With rev-vdW-DF2, we obtain for Hf(N(CH3)2) adsorbed on Si-terminated HfSi(210) (axes b < c < a) a shortest Hf-Si distance (adsorbate Hf, surface Si) of 2.51 angstrom, a shortest Hf(adsorbate)–Hf(surface) bond length of 3.07 angstrom, a shortest N-Hf distance (adsorbate N, surface Hf) of 2.30 angstrom, a maximum Hf-C bond length within the adsorbate of 2.72 angstrom, a maximum C-H bond length within the adsorbate of 1.15 angstrom and an adsorbate Hf–N bond length of 2.20 angstrom.